Calculated properties

Experiment gives unstrained ZnO (P63mc) a band gap of 3.4 eV (298 K). body-centered tetragonal zinc oxide (+2.4% [001] uniaxial strain) was studied in HSE06, where its calculated direct band gap equals 2.405 eV. LiZrRhSn (space group F-43m) (-0.75% biaxial strain in the (001) plane) was studied in GGA-PBEsol, where its calculated direct band gap equals 1.793 eV.